1. Ba2FeO6Sc in Fm-3m, no. 225: HSE06 high-frequency dielectric constant 6.32, optical refractive index 2.51, double refraction 0.000, electronic zero-frequency reflectivity R(0) 0.186, electronic polarizability αe 19.6 Å³ per formula unit
2. AgSiY in P-62m, no. 189, p-type transport: HSE06 with spin–orbit coupling Seebeck coefficient (1e+18 cm⁻³ doping, 600 K) -21 uV/K, Seebeck coefficient (1e+19 cm⁻³ doping, 600 K) -20 uV/K, Seebeck coefficient (1e+20 cm⁻³ doping, 600 K) -11 uV/K, Seebeck coefficient (1e+21 cm⁻³ doping, 600 K) 53 uV/K
3. CoO4PdZn in Imma, no. 74: r²SCAN+U calculated Eg (direct) 0.52 eV
4. half-Heusler CuMgSn: r2SCAN avg. on-site spring constant k of Mg 67 N/m, avg. on-site spring constant k of Cu 92 N/m, avg. on-site spring constant k of Sn 100 N/m